Simulation summary

Calculations on WNb₂S₄Se₂ (#156) ((0001) in-plane biaxial strain of +4.5%, no out-of-plane cell relaxation) with mBEEF yield a computed band gap Eg of 0.00 eV.

Calculations on Sr₃Mg₂Ag₂As₄ (strontium magnesium silver arsenide) (#164) with PET-OMat-S+D3(BJ) (machine-learned potential) yield a volume per atom of 24.4 A^3/atom.

Calculations on A15 Ti₃Pt with LAK yield a heat of formation of -0.66 eV atom⁻¹.

With PBEsol, we obtain for WPtCu (I4mm) a heat of formation of 0.07 eV atom⁻¹.

Calculations on intermetallic Mg₄Pd₃Au (#166) with PET-MAD-S 1.6 (machine-learned potential) yield a volume per atom of 16.1 A^3/atom.

With SCAN+rVV10, we obtain for ScTiHfN (scandium titanium hafnium nitride) (#164) a heat of formation of -1.05 eV atom⁻¹.

Calculations on C6H3I2NSe3 (P-1) with GW (G0W0 from HSE06) yield a computed minimum direct energy gap of 1.867 eV.

With PBEsol, we obtain for Ti₃V₂C₃N₂ (#139) a density of states within about 0.2 eV of the Fermi energy of 0.429 states/eV per atom, a modulus of rigidity (Hill average) of 217.0 GPa, a VRH-averaged elastic modulus E of 524.9 GPa, an elastic tensor component C11 of 592.2 GPa, an elastic tensor component C12 of 196.8 GPa and an elastic tensor component C13 of 128.6 GPa.

Calculations on intermetallic Ir₃Pt₄Cu (#123) with HSE06 yield an elastic tensor component C33 of 364.5 GPa, an elastic tensor component C44 of 138.4 GPa, a Poisson's ratio (Voigt–Reuss–Hill average) of 0.322, a longitudinal sound speed in the polycrystalline material of 4.606 km/s, a S-wave velocity of the polycrystalline material of 2.362 km/s and a θD^el of 324.3 K.

Calculations on intermetallic TaCo (#123) (in the TaPd lattice) with r2SCAN yield a density of states within about 0.2 eV of the Fermi energy of 1.011 states/eV per atom, a mean Fermi velocity ⟨vF⟩ of 4.205 10⁵ m/s, a spin polarization around the Fermi energy of -17.65 %, an elastic tensor component C11 of 163.6 GPa, an elastic tensor component C12 of 90.26 GPa and an elastic tensor component C13 of 213.4 GPa.

With SevenNet-0 (machine-learned potential), we obtain for intermetallic Mn₅ZnGa₄ (#123) ((001) biaxial strain, ε = +2.4%) an elastic strain energy of 4.611 meV/atom and a half-trace of the in-plane stress tensor (compression negative) of 2.214 GPa.

With HSE06+BSE, we obtain for GaNF (#12) an exciton binding energy (lowest direct state) of 0.988 eV, a photon energy of the first optically allowed exciton resonance of 3.166 eV and a n at 589 nm including e–h interaction of 2.237.

Calculations on Ga₃In₂N₄Sb (#8) with MACE-MPA-0 (machine-learned potential) yield a modulus of rigidity (Hill average) of 40.61 GPa, a VRH-averaged elastic modulus E of 106.4 GPa, a Poisson's ratio (Voigt–Reuss–Hill average) of 0.310, a longitudinal sound speed in the polycrystalline material of 4.795 km/s, a S-wave velocity of the polycrystalline material of 2.517 km/s and a θD^el of 332.8 K.

Calculations on lithium cyanide (#59) with PBEsol (remark: doubtful) yield a Poisson's ratio (Voigt–Reuss–Hill average) of 0.255 and a S-wave velocity of the polycrystalline material of 3.490 km/s.

With r²SCAN+D3(BJ)-ATM, we obtain for NbSn₂Se₂S₄ (#12) ((001) biaxial strain, ε = -0.75%) a volume per atom of 23.4 A^3/atom.

With HSE06, we obtain for Ba₅As₂OSe (#123) a heat of formation of -1.76 eV atom⁻¹.

Calculations on L21 Co₂FeAl ((110) biaxial strain, ε = +2.4%) with HSE06 yield a net spin moment of 1.27 μ_B/atom. In experiments on unstrained Co2FeAl (Heusler, Fm-3m), the saturation moment per atom is 1.3 μB.

Calculations on UCuSn (P63/mmc) (+1% biaxial strain in the (0001) plane) with PBEsol yield a density of states within about 0.2 eV of the Fermi energy of 1.327 states/eV per atom, a spin polarization around the Fermi energy of 38.48 %, a highest spin moment of any atom of 2.057 Bohr magnetons, an elastic strain energy of 2.192 meV/atom and a half-trace of the in-plane stress tensor (compression negative) of 1.814 GPa.

With HSE06, we obtain for LaFeIrAsP (C222) a density of states within about 0.2 eV of the Fermi energy of 0.283 states/eV per atom.

Calculations on Ti₄GeN₂ (#63) (under uniaxial strain of +3% in the [100] direction, other dimensions fixed) with r2SCAN yield a density of states within about 0.4 eV of the Fermi energy of 0.472 states/eV per atom, an elastic strain energy of 10.32 meV/atom and an applied uniaxial stress (σ > 0 for tension) of 8.859 GPa.

With HSE06, we obtain for Mg₄Zn₂Se₅Te (#156) a computed minimum direct energy gap of 1.879 eV.

With r²SCAN+D3(BJ), we obtain for C₁₀H₆Cl₂AuI₄N₂ (#2) ((001) biaxial strain, ε = -1%) a unit-cell parameter a of 6.647 Å, a b-axis lattice constant of 8.502 Å, a c of 8.911 Å, a mass per unit volume of 3.492 g/cm3, a ⟨dNN⟩ of 1.465 Å and a shortest center-to-vertex distance in the H coordination polyhedron of 1.080 Å.

With SevenNet-0 (machine-learned potential), we obtain for Ag₂InGaS₄ (silver indium gallium sulfide) (#164) a volume per atom of 22.7 A^3/atom.

Calculations on LuNiSi₂ (lutetium nickel silicide) (#63) with AM05 yield a density of states within about 0.2 eV of the Fermi energy of 0.572 states/eV per atom.